Calculated properties

When the (011) surface of TlCuHfSe3 [Cmcm] (ending in Cu over Se, from the bulk band edges) is calculated with r2SCAN, the conduction band minimum below the vacuum level is 4.18 eV. We ran r²SCAN with HSE06 band edges on a Ga interstitial in La₃GaO₆ [#36] (at the chemical potential limit most favorable to the defect) (remark: further charges may be stable) and found that its defect formation energy at mid-gap is 2.50 eV. We ran HSE06 on a Ba monovacancy in sanbornite (barium disilicate) and found that its (1-/2-) thermodynamic transition level above the valence band edge is 1.43 eV and its (1-/2-) thermodynamic transition level below the conduction band edge is 5.18 eV. When a defect pair of Al incorporated on the Hf sublattice and Al incorporated on the Zr sublattice in ordered Hf₀.₅Zr₀.₅O₂ [#7] (ordered arrangement of the alloy atoms) is calculated with PBE0, the binding energy Eb for (Al_Hf–Al_Zr)²⁻ from Al_Hf¹⁻ + Al_Zr¹⁻ (positive if bound) is 0.19 eV.